[RPBE//r2SCAN+rVV10] α-cristobalite SiO₂(101) with single silanols (one OH per surface Si) at 4.9 per nm², reaction O-AlMeCl* + H2O → O-AlCl(OH)* + CH4 (co-reactant's ligand exchange; following O-H* + AlMe2Cl → O-AlMeCl* + CH4; the grafted Al is bonded to one O and one OH of the surface), 1.63 nm² cell (remark: not checked against measurements): reactant adsorption energy (negative if bound) = -0.81 eV, reaction energy with both reactants and products at infinite separation = -1.35 eV, reaction energy ΔE, separated reactants → separated products, at the most favorable site found = -1.55 eV, reaction energy from separated reactants to adsorbed products, before desorption = -1.27 eV, desorption energy of the gaseous product = -0.09 eV
[RPBE//r2SCAN+rVV10] clean Si(100)-p(2×2) surface with buckled dimers, etch step CH2F2(g) → CH2F (on 1 Si) + F (on 1 Si) (CH2F2 breaking its C-F bond), 1.18 nm² cell (remark: not checked against measurements): E_ads of the reactant (negative if bound) = 0.21 eV, ΔE (separated reactants → product) = -2.46 eV, energy of reaction from isolated reactants to product at the most favorable site sampled = -2.42 eV
[r2SCAN+rVV10] Si0.5Ge0.5(100)-(2×1), with one H on each dimer atom, etch step (*Si)2(*SiH)GeH + HF(g) → (*Si)2GeHF + *SiH2 (HF breaking the Ge-Si dimer bond), at a site where one Ge atom starts bonded to H at 1.54, Si at 2.40, Si at 2.41, Si at 2.44 Å, 1.22 nm² cell (remark: not checked against measurements; one random arrangement of the alloy): reactant adsorption energy before reaction (negative means binding) = -0.17 eV, ΔE_rxn (separated reactants → product) = -0.43 eV
[HSE06-D3(BJ)//r2SCAN+rVV10] hydroxylated α-Al₂O₃(0001) surface (15.3 bridging OH nm⁻²), reaction O-H* + Ta(NMe2)5 → O-Ta(NMe2)4* + HNMe2 (first ligand exchange), 1.37 nm² cell (remark: not checked against measurements): reactant adsorption energy (negative if bound) = -1.04 eV, reaction energy ΔE, separated reactants → separated products, at the most favorable site found = -1.15 eV, reaction energy from separated reactants to adsorbed products, before desorption = 0.23 eV
[HSE06-D3(BJ)//r2SCAN+rVV10] adsorbate-free Ge(001)-(2×1), reaction SiH3CH3(g) → SiH2CH3* + H* (dissociative adsorption) at neighbouring atoms of two dimers in one row (bare Ge and bare Ge), 2.56 nm² cell (remark: not checked against measurements): reactant adsorption energy (negative if bound) = -0.58 eV, reaction energy ΔE, separated reactants → product = -1.50 eV
[r2SCAN+rVV10] β-Si₃N₄(0001) surface with 6.0 NH₂/nm² and 6.0 NH/nm², reaction N-H* + InMe3 → N-InMe2* + CH4 (first ligand exchange), 1.50 nm² cell (remark: not checked against measurements): reactant adsorption energy (negative if bound) = -1.08 eV, reaction energy with both reactants and products at infinite separation = -0.83 eV, reaction energy ΔE, separated reactants → separated products, at the most favorable site found = -1.27 eV, reaction energy from separated reactants to adsorbed products, before desorption = -1.03 eV, desorption energy of the gaseous product = 0.20 eV
[RPBE//r2SCAN+rVV10] H-covered (112̄0) surface of 4H-SiC, reaction SiHCl(g) + H* → SiH2Cl* (insertion in a surface bond) at a surface Si atom, 1.07 nm² cell (remark: not checked against measurements): reactant adsorption energy (negative if bound) = -0.21 eV, reaction energy ΔE, separated reactants → product = -1.37 eV